{"formula": "non-crystalline InGaZnO4", "case": "O atom (bonded to 1 In, 1 Ga and 2 Zn; 2.79 Å from the defect) at interstitial H (charge -1; as a hydroxyl; nearest metals Zn at 2.5 Å, Ga at 2.6 Å, Ga at 2.6 Å, Zn at 2.7 Å and In at 3.0 Å)", "xc": "LAK on r2SCAN geometries", "remark": "such values missed their lab check; a learned potential made the glass; it may ionize in a larger cell; metals trap two of the electrons, and in HSE06 such forms are almost never as stable as charge +1; includes a lasting rearrangement of the glass", "¹⁷O quadrupole coupling constant (C_Q) [MHz]": -2.54}